| formula | symmetry | functional | remark | result | expt. |
|---|---|---|---|---|---|
| TmOBr | P4/nmm | DFT (PBE) | 4f levels left out | calculated smallest valence-to-conduction band separation at the same k-point 4.48 eV | - |
| beryllium carbonate | #19 | HSE06 hybrid DFT | - | calculated smallest valence-to-conduction band separation at the same k-point 8.06 eV | - |
| Pd3TeSe5 | P21 | HSE06 hybrid DFT | - | calculated smallest valence-to-conduction band separation at the same k-point 1.15 eV | - |
| Mg3ZnSe4 | Cm | HSEsol | - | calculated smallest valence-to-conduction band separation at the same k-point 3.07 eV; crystallographic density D<sub>x</sub> 3.78 g/cc; E<sub>compound</sub> − E<sub>competing</sub> phases 31 meV atom⁻¹ | - |
| CaHfMoO<sub>6</sub> | #18 | HSE06 hybrid DFT | - | calculated smallest valence-to-conduction band separation at the same k-point 4.55 eV | - |
| Cd(OH)F·H2O | Cm | HSE06 hybrid DFT | - | calculated smallest valence-to-conduction band separation at the same k-point 4.47 eV | - |
| cesium hexachlororhenate | #225 | HSE06 hybrid DFT | - | calculated smallest valence-to-conduction band separation at the same k-point 3.09 eV | - |
| SrSO4 | I-42m | HSE06 hybrid DFT | - | calculated smallest valence-to-conduction band separation at the same k-point 8.18 eV; crystallographic density D<sub>x</sub> 3.51 g/cc | SrSO4 (celestine, Pnma): density = 3.96 g/cm³ |
| potassium hexafluorohafnate | #63 | HSE06 hybrid DFT | - | calculated smallest valence-to-conduction band separation at the same k-point 9.19 eV | - |
| Sc2PtC | P63/mmc | HSE06 hybrid DFT | - | calculated smallest valence-to-conduction band separation at the same k-point 0.40 eV | - |
| stannite Cu<sub>2</sub>CdSiTe<sub>4</sub> | #121 | HSEsol | - | calculated smallest valence-to-conduction band separation at the same k-point 1.34 eV; crystallographic density D<sub>x</sub> 5.93 g/cc; E<sub>compound</sub> − E<sub>competing</sub> phases -13 meV atom⁻¹ | density = 5.86 g/cm³ (stannite, 300 K, X-ray) |
| CrRh2VO6 | R3 | r2SCAN+U | - | calculated smallest valence-to-conduction band separation at the same k-point 1.25 eV | - |
| BiInSe3 | R3m | HSE06 hybrid DFT | - | calculated smallest valence-to-conduction band separation at the same k-point 1.10 eV | - |
| Ti5Sn2Se12 | C2/m | HSE06 hybrid DFT | - | calculated smallest valence-to-conduction band separation at the same k-point 0.44 eV | - |
| Tl<sub>2</sub>Sn<sub>2</sub>S<sub>3</sub> | #15 | HSE06 hybrid DFT | - | calculated smallest valence-to-conduction band separation at the same k-point 1.32 eV | - |
| lithium bismuthate | #56 | r2SCANh | - | calculated smallest valence-to-conduction band separation at the same k-point 1.54 eV; crystallographic density D<sub>x</sub> 7.58 g/cc; E<sub>compound</sub> − E<sub>competing</sub> phases 2 meV atom⁻¹ | optical gap = 1.8 eV (diffuse reflectance) |